r2SCAN+rVV10 gives C7H8AgN3O4 (P-1) an effective mass of holes at 8° to the a-axis of 6.1 m_0, a m*h (19° off [01−1]) of 19 m_0 and a m*h (16° off [111]) of 34 m_0.